First-principles data

1. Pb3GeTeSe3 [Cm]: DFT (PBE) average bond length from Ge to its 3 closest atoms 2.704 Å, average bond length from Pb to its 3 closest atoms 3.079 Å